DFT results

crystal  symmetry  system  functional  δ(Sb) relative to InSb [mm/s]  Mössbauer quadrupole coupling of antimony [mm/s]  EFG tensor eigenvalue Vzz for Sb [×10²¹ V/m²]  ηQ(Sb)
MnSnSbO6  #15  Sb-121 Mossbauer data  r2SCAN  7.80  -3.84  8.75  0.31